Computed values

* SrTa3O4 [Pbcm]: r²SCAN volumetric mass density 10.23 g/cm³, signed distance to the hull of all other phases (positive above) 113 meV/atom, cohesive energy 7.09 eV/atom, DOS at the Fermi level 0.14 per eV per atom
* monoclinic SnPtF₇ [C2, No. 5]: r2SCAN+rVV10 volumetric mass density 6.10 g/cm³, cohesive energy 3.79 eV/atom
* hexagonal SnCo₂Ge [P6̄m2, No. 187]: r²SCAN volumetric mass density 8.53 g/cm³, signed distance to the hull of all other phases (positive above) 176 meV/atom, cohesive energy 4.02 eV/atom, DOS at the Fermi level 0.59 per eV per atom
* orthorhombic dicobalt boride [Cmcm, No. 63]: r²SCAN volumetric mass density 8.04 g/cm³, signed distance to the hull of all other phases (positive above) 112 meV/atom, cohesive energy 5.29 eV/atom, DOS at the Fermi level 0.60 per eV per atom [experiment: Co2B (I4/mcm): density 8100 kg/m³]